Simulation summary

P6/mmm TaB2(10-11) on P63/mmc WB2(0001) by r2SCAN+rVV10 → work of separation W_sep 4.62 J m⁻², shortest interatomic distance across the interface 2.19 Å, work function of the film minus that of the substrate -0.41 eV